First-principles data

crystal	case	method	remark	E_B(F 1s) − E_B(F 1s, F bonded to Mo in MoF₆ gas) [eV]	F 1s initial-state shift vs. Mo-bound F in MoF₆(g) [eV]	electronic relaxation part of the fluorine 1s XPS shift, referenced to F attached to Mo in MoF₆ vapour [eV]
hydroxylated α-Al₂O₃(0001) slab carrying 15.3 bridging OH groups per square nanometer of surface	F atom (in F4Mo; bonded to Mo; accepting an H bond from O; one of 4 alike) of the adsorbed product of the step O-H* + O-MoF5* → (O)2MoF4* + HF (earlier: MoF6 binds at O-H and loses F as HF), coverage 0.73 per nm²	r2SCAN ΔSCF on r2SCAN+rVV10 geometries	not checked against measurements; the product may have lower forms	-4.91	-3.81	-1.10